We ran PBEsol on Sr3Sc2O6 in I4/mmm and found that its directionally averaged hole effective mass (harmonic mean) is 1.253 m0, its G_VRH is 52.38 GPa, its modulus of elasticity (Hill average) is 135.9 GPa, its elastic stiffness c11 is 172.0 GPa and its elastic stiffness c12 is 110.7 GPa.
When C2FeY2 in C2/m (ferromagnetic order) is calculated with PBEsol, the net magnetic moment μ is 0.12 Bohr magnetons per atom.
We ran HSE06 on EuNi2Sb2 in I4/mmm and found that its net magnetic moment μ is 1.40 Bohr magnetons per atom.
When BiScZr in I4/mmm (under biaxial strain of -3% in the (110) plane) is calculated with r²SCAN, the computed Eg is 0.00 eV.
When Co4Ga3Sn in R-3m is calculated with AM05 (remark: doubtful: it includes the strain energy of another functional's geometry), the heat of formation is -0.24 eV/atom.
We ran PET-MAD-S 1.6+D3(BJ) (machine-learned potential) on FIrSe in P3m1 (remark: without LO-TO splitting) and found that its top zone-centre optical mode is 303 cm^-1.
We ran r²SCAN on MgAu2Al in Fm-3m and found that its Hill-averaged Poisson ratio is 0.378, its polycrystalline longitudinal sound velocity is 3.765 km s⁻¹, its polycrystalline shear wave velocity is 1.667 km s⁻¹ and its θD^el is 219.5 K.
When Pd5TeY in P4/mmm is calculated with revTPSS, the heat of formation is -0.58 eV/atom.
We ran SCAN+rVV10 on Cd5Cu in Cmmm (remark: doubtful: the k-mesh, or the interpolation on it, may be too coarse) and found that its electronic DOS in a window of about ±0.2 eV centered on the Fermi energy is 0.344 states/eV per atom.
We ran PET-OMat-S (machine-learned potential) on BaMoO6P in P-31c and found that its G_VRH is 49.03 GPa, its modulus of elasticity (Hill average) is 128.1 GPa, its elastic stiffness c11 is 237.9 GPa, its elastic stiffness c12 is 128.4 GPa, its elastic stiffness c13 is 36.52 GPa and its elastic stiffness c33 is 165.3 GPa.
We ran r²SCAN on PdRuSi3V in Pmm2 and found that its average volume per atom is 15.4 Å3/atom.
We ran PET-MAD-S 1.6 (machine-learned potential) on AgScSeTe in P2/m and found that its heat of formation is -1.10 eV/atom.
We ran GAM on Zr5TaGe4 in P4/m (-1% biaxial strain in the (001) plane) and found that its average volume per atom is 18.5 Å3/atom.
When Ba2PtCuSb2 in P-6m2 (+3% biaxial strain in the (0001) plane) is calculated with MACE-MPA-0 (machine-learned potential), the strain energy is 20.35 meV/atom and the ⟨σ∥⟩ (tension positive) is 3.407 GPa.
When Mo2S3Se3W in Cm is calculated with rVV10, the heat of formation is -0.75 eV/atom.
We ran PET-OMAD-S (machine-learned potential) on BeHg3S4 in R3m and found that its elastic stiffness c44 is 18.59 GPa, its Hill-averaged Poisson ratio is 0.371, its polycrystalline longitudinal sound velocity is 3.500 km s⁻¹, its polycrystalline shear wave velocity is 1.585 km s⁻¹ and its θD^el is 189.2 K.
We ran PBEsol on AlGeO5Y in Pbam (under +2.25% shear between [100] and [001]) and found that its electron effective mass m* is 0.45 m0.
When Ga6AlBN4As4 in P1 (-1.5% biaxial strain in the (001) plane) is calculated with PBEsol, the strain energy is 4.768 meV/atom and the ⟨σ∥⟩ (tension positive) is -3.288 GPa.
We ran PBEsol on LuMg2O6Ta in R3 and found that its εs is 16.2.
We ran SevenNet-0 (machine-learned potential) on Al5As2N3 in C2 (remark: without LO-TO splitting) and found that its top zone-centre optical mode is 542 cm^-1.
We ran rev-vdW-DF2 on Zr2TiTaS8 in P-3m1 and found that its computed Eg is 0.00 eV.
We ran SCAN+rVV10 on GaNi2O6Sb in R3 (remark: doubtful) and found that its directionally averaged hole effective mass (harmonic mean) is 4.085 m0.
When Ga6Np in P4/mmm is calculated with LDA, the electronic DOS in a window of about ±0.4 eV centered on the Fermi energy is 1.583 states/eV per atom.
We ran r²SCAN on Pb6S2SeTe3 in Pmmm (under biaxial strain of +0.75% in the (001) plane) and found that its average volume per atom is 31.8 Å3/atom.